InAlGaN3 [Cc] | r2SCAN+D3(BJ) | formation energy from the elements: -0.8 eV atom⁻¹
HfZrSi$_{2}$O$_{8}$ [#119] | MACE-MPA-0 (machine-learned potential) | formation energy from the elements: -3.3 eV atom⁻¹
Al3GaTe4, sheet | SCAN (remark: doubtful: it includes the strain energy of another functional's geometry) | formation energy from the elements: -0.3 eV atom⁻¹
Ga$_{3}$B$_{3}$AsSb$_{5}$ [#8] | DFT (r2SCAN) (remark: doubtful: it includes the strain energy of another functional's geometry) | formation energy from the elements: 0.2 eV atom⁻¹
Mg$_{3}$Zn$_{5}$Se$_{6}$Te$_{2}$ [#1] | PET-OMat-S+D3(BJ) (machine-learned potential) | formation energy from the elements: -0.8 eV atom⁻¹
GeSn$_{2}$N$_{4}$ [#160] | PW91 (remark: doubtful: it includes the strain energy of another functional's geometry) | formation energy from the elements: 0.2 eV atom⁻¹
brucite MgH2O2 [P-3m1] | SevenNet-0+D3(BJ) (machine-learned potential) | formation energy from the elements: -1.8 eV atom⁻¹; vs lab value: formation enthalpy = -924.7 kJ/mol (trigonal, 298 K)
Sr$_{5}$Al$_{9}$ [#166] | PBE+D3 (remark: doubtful: it includes the strain energy of another functional's geometry) | formation energy from the elements: -0.3 eV atom⁻¹
MgZnGa$_{4}$O$_{8}$ [#216] | PBE+D3 (remark: doubtful: it includes the strain energy of another functional's geometry) | formation energy from the elements: -2.0 eV atom⁻¹
Zr2VC3 [Immm] | DFT (PBE) (remark: doubtful: it includes the strain energy of another functional's geometry) | formation energy from the elements: -0.6 eV atom⁻¹
Ta$_{3}$Si$_{3}$C$_{5}$ [#8] | revTPSS (remark: doubtful: it includes the strain energy of another functional's geometry) | formation energy from the elements: 0.0 eV atom⁻¹
HfTiBN [#160] | PET-OMat-S (machine-learned potential) | formation energy from the elements: -1.1 eV atom⁻¹
Na$_{4}$TeSeO$_{6}$ [#143] | MACE-MPA-0+D3(BJ) (machine-learned potential) | formation energy from the elements: -1.6 eV atom⁻¹
In$_{4}$AsSb$_{3}$ [#38] | PBEsol+D3 (remark: doubtful: it includes the strain energy of another functional's geometry) | formation energy from the elements: -0.1 eV atom⁻¹
YSc2InN4 [I4/mmm] | PET-OMAD-S (machine-learned potential) | formation energy from the elements: -1.4 eV atom⁻¹
CdHgZn3S5 [R3m] | SevenNet-0 (machine-learned potential) | formation energy from the elements: -0.6 eV atom⁻¹
Ti$_{2}$SiGeO$_{8}$ [#71] | WC | formation energy from the elements: -2.7 eV atom⁻¹
Al3InN4 [P63mc] | RPBE (remark: doubtful: it includes the strain energy of another functional's geometry) | formation energy from the elements: -1.0 eV atom⁻¹
Au3Cu2BiIn2Sn [P3m1] | DFT (LDA) | formation energy from the elements: 0.1 eV atom⁻¹
cubic Na$_{3}$SbSe$_{4}$ [#217] | DFT (PBE) (remark: doubtful: it includes the strain energy of another functional's geometry) | formation energy from the elements: -0.7 eV atom⁻¹
HfZrS$_{2}$Te$_{2}$ [#6] | optB88-vdW | formation energy from the elements: -1.4 eV atom⁻¹
Pb$_{5}$S$_{4}$Se [#166] | DFT (r2SCAN) (remark: doubtful: it includes the strain energy of another functional's geometry) | formation energy from the elements: -0.7 eV atom⁻¹
MgCdIn$_{4}$O$_{8}$ [#216] | MACE-MPA-0+D3(BJ) (machine-learned potential) | formation energy from the elements: -1.9 eV atom⁻¹
Rb3AuGe4 [Pmmn] | DFT (r2SCAN) (remark: doubtful: it includes the strain energy of another functional's geometry) | formation energy from the elements: -0.3 eV atom⁻¹